[PBEsol] CaAg4ZnGa2 (R-3m): density of states N(E) averaged over approximately EF ± 0.2 eV = 0.333 states/eV per atom, Hill-averaged shear modulus GH = 20.30 GPa, Young's modulus E in the Hill approximation = 55.42 GPa, C11 = 135.9 GPa, C12 = 73.05 GPa, C13 = 44.63 GPa
[r2SCAN] (100)-oriented tetragonal SnFe₂U₂ surface (P4/mbm), 10.8 Å film: density of states N(E) averaged over approximately EF ± 0.2 eV = 1.295 states/eV per atom
[HISS] rhombohedral ZnAgAu₂ (R3̄m): density of states N(E) averaged over approximately EF ± 0.2 eV = 0.241 states/eV per atom, avg. Fermi velocity vF = 12.48 10⁵ m/s
[PBEsol] ZrSc₂Mg₂, (001) slab, about 11 Å thick (on the ordered crystal's own axes), with Ag for the outermost Mg: density of states N(E) averaged over approximately EF ± 0.2 eV = 0.907 states/eV per atom
[HSE06] (110)-oriented tetragonal GaFeMn surface (I4mm), 3.7 Å film: density of states N(E) averaged over approximately EF ± 0.2 eV = 0.270 states/eV per atom, spin polarization near the Fermi level = -8.91 %, max. atomic spin moment ms = 4.080 μ_B
[HSE06] Ag5Al3, (100) film, about 9 Å thick ({103} on the underlying tetragonal axes), with Cu for the outermost Ag: density of states N(E) averaged over approximately EF ± 0.2 eV = 0.293 states/eV per atom
[LDA] (100)-oriented monoclinic Au₅Hf surface (C2/m), 13.2 Å film: density of states N(E) averaged over approximately EF ± 0.2 eV = 0.457 states/eV per atom
[HSE06+D3(BJ)] HfSbS4 (C2/m): density of states N(E) averaged over approximately EF ± 0.2 eV = 0.261 states/eV per atom
[v2-sregTM] (110)-oriented tetragonal MoTa₅ surface (P4/mmm), 9.2 Å film: density of states N(E) averaged over approximately EF ± 0.2 eV = 1.089 states/eV per atom
[r2SCAN] (0001)-oriented rhombohedral NiCo₂Nb surface (R3̄m), 18.5 Å film: density of states N(E) averaged over approximately EF ± 0.2 eV = 0.575 states/eV per atom, spin polarization near the Fermi level = -47.56 %, max. atomic spin moment ms = 1.330 μ_B
[mTASK] tetragonal Ni₂PtFe (I4̄m2): density of states N(E) averaged over approximately EF ± 0.2 eV = 0.756 states/eV per atom, avg. Fermi velocity vF = 3.047 10⁵ m/s, spin polarization near the Fermi level = -70.46 %, max. atomic spin moment ms = 3.450 μ_B
[r2SCAN] tetragonal NbZr₄C₄ (I4/m): density of states N(E) averaged over approximately EF ± 0.2 eV = 0.468 states/eV per atom
[HSEsol] (100)-oriented tetragonal Ga₃RhSr surface (I4mm), 13.0 Å film: density of states N(E) averaged over approximately EF ± 0.2 eV = 0.437 states/eV per atom
[HSE06] (110)-oriented tetragonal AlZnCuPd surface (P4mm), 8.6 Å film: density of states N(E) averaged over approximately EF ± 0.2 eV = 0.259 states/eV per atom
[PBEsol] (100)-oriented tetragonal Pd₂BaSb₂ surface (P4/nmm), 7.1 Å film: density of states N(E) averaged over approximately EF ± 0.2 eV = 0.703 states/eV per atom
[LDA] triclinic BiTeSe₄ (P1̄), freestanding sheet, 3 layers: density of states N(E) averaged over approximately EF ± 0.2 eV = 0.584 states/eV per atom
[optB88-vdW] (110)-oriented tetragonal AlWTaTi surface (P4mm), 4.6 Å film: density of states N(E) averaged over approximately EF ± 0.2 eV = 1.224 states/eV per atom
[PBEsol] (001)-oriented orthorhombic Zn₈Pt₂Mn surface (Immm), 10.5 Å film (remark: not the ground state): density of states N(E) averaged over approximately EF ± 0.2 eV = 0.449 states/eV per atom, max. atomic spin moment ms = 2.929 μ_B
[HSE06] (110)-oriented tetragonal AlPt₂Mg surface (P4/mmm), 8.2 Å film: density of states N(E) averaged over approximately EF ± 0.2 eV = 0.309 states/eV per atom
[r2SCAN] (001)-oriented tetragonal CuCo₈ surface (I4/mmm), 7.0 Å film: density of states N(E) averaged over approximately EF ± 0.2 eV = 0.750 states/eV per atom, spin polarization near the Fermi level = -64.19 %, max. atomic spin moment ms = 2.045 μ_B
[HSE06] (100)-oriented tetragonal AlHf₂ surface (I4/mcm), 6.8 Å film: density of states N(E) averaged over approximately EF ± 0.2 eV = 0.495 states/eV per atom
[PBEsol] (001)-oriented rock-salt cerium antimonide surface, 12.5 Å film: density of states N(E) averaged over approximately EF ± 0.2 eV = 4.612 states/eV per atom, spin polarization near the Fermi level = 90.88 %, max. atomic spin moment ms = 0.781 μ_B
[optB88-vdW] (100)-oriented monoclinic Ti₃Hf₂Ge₄ surface (P2₁/c), 12.9 Å film: density of states N(E) averaged over approximately EF ± 0.2 eV = 0.754 states/eV per atom
[r2SCAN+D3(BJ)-ATM] CrB-type ScSi (Cmcm), (100) surface, 9.9 Å film: density of states N(E) averaged over approximately EF ± 0.2 eV = 0.733 states/eV per atom